Calculations on a Ga atom (bonded to 4 O at 1.77 to 1.88 Å) in amorphous indium gallium zinc oxide with an atomic ratio of In:Ga:Zn = 5:1:3 (non-defective cell, melt-quench realization 2) with HSE06 on r2SCAN geometries (remark: such values missed their lab check; a learned potential made the glass; the sign means little, as η is near 1) yield a ⁷¹Ga quadrupolar coupling constant C_Q of -18.4 MHz.